DFT-LDA gives a (1 1 0)-oriented surface of Mg2Pd3Zn (P4/mmm, no. 123) (d_slab = 8.4 Å) (remark: doubtful: it includes the strain energy of another functional's geometry) a surface energy of 1.52 J/m².
DFT (PBEsol) gives neutral Vac_S (4-fold site) in U2PdS4 (Fdd2, no. 43) (28-atom supercell) a net spin moment of the cell of 18 μB and a largest spin moment on one atom of 1.961 μB.
r2SCANh predicts that neutral Vac_O in Ge2OF4 (Cc, no. 9) (28-atom supercell) has a theoretical widest gap near the Fermi level of 4.625 eV and a theoretical gap between filled and empty levels of 4.625 eV.
r2SCAN0 gives In4Ga4Se7Te (Pm, no. 6) a theoretical widest gap near the Fermi level of 2.104 eV and a theoretical gap between filled and empty levels of 2.104 eV.
MS0 gives a neutral In vacancy (site 2 of 4) in CaLa2In9 (P4/mmm) (24-atom cell, from the pure elements) (remark: doubtful: it includes the strain energy of another functional's geometry) a defect formation energy of 1.47 eV.
optB88-vdW gives N_O (site 3 of 5) in α-nickel molybdate (N doping level: 3.12%) a net spin moment of the cell of 15 μB and a largest spin moment on one atom of 1.521 μB.
HSE12s predicts that CrNbCN (R3m, no. 160) has a density of states within about 0.2 eV of the Fermi level of 0.133 states/eV per atom, a spin polarisation near the Fermi level of -99.99 % and a largest spin moment on one atom of 2.430 μB.
r2SCAN meta-GGA gives Y2Ag2SeSTe2 (Cm) a volume of 26.5 Å³ per atom.
HSE06 hybrid DFT predicts that neutral Vac_Sr in SrAuF4 (I4/mcm, no. 140) (24-atom supercell) has a density of states within about 0.4 eV of the Fermi level of 0.440 states/eV per atom.
DFT (PBEsol) gives LaIrRhAs2 (P4/nmm) a density of states within about 0.2 eV of the Fermi level of 0.679 states/eV per atom.
HSE06+D3(BJ) gives HfBr2I2 (P-1, no. 2) a theoretical widest gap near the Fermi level of 3.306 eV and a theoretical gap between filled and empty levels of 3.306 eV.
r2SCAN+rVV10 gives neutral Vac_O (site 3 of 3) in Sr2TiPbO6 (P21/c, no. 14) (40-atom supercell) a theoretical widest gap near the Fermi level of 1.734 eV and a theoretical gap between filled and empty levels of 1.734 eV.
DFT (PBEsol) predicts that neutral F_i in MgScAlO4 (Imma, no. 74) (28-atom supercell) has a net spin moment of the cell of 1 μB and a largest spin moment on one atom of 0.413 μB.
SevenNet-0 (machine-learned potential) gives neutral C_i in Bi4As3 (R-3m, no. 166) (28-atom simulation cell, Bi-rich chemical potentials) a defect formation energy of 3.02 eV.
optPBE-vdW predicts that Y2CoNi3Si2Ge2 (I212121, no. 24) has a net moment of 0.08 μB per atom.
r2SCAN meta-GGA predicts that Ga2AlTe4 (I-42m, no. 121) (remark: doubtful: it relaxed to a cell whose proportions differ from the given one's by over 8%) has a density of states within about 0.4 eV of the Fermi level of 0.320 states/eV per atom.